Calculations on the reaction Ru(cymene)(chd)* → Ru(cyclo[C(CH(CH3)2)CHCHC(CH2)CHCH])(chd)* + H* on Ru(0001) precovered with 3.8 NH per nm² (1.59 nm² cell, chd: 1,3-cyclohexadiene, cymene: p-cymene) with harmonic transition-state theory on optB88-vdW//rev-vdW-DF2 (remark: the same calculation in rev-vdW-DF2 missed its lab check on clean surfaces' barriers; may be too fast, as any rise to the separated fragments isn't counted) yield a log10 kf(200 °C) in s⁻¹ of 6.8, a log10 kf(300 °C) in s⁻¹ of 7.8 and a log10 kf(400 °C) in s⁻¹ of 8.6.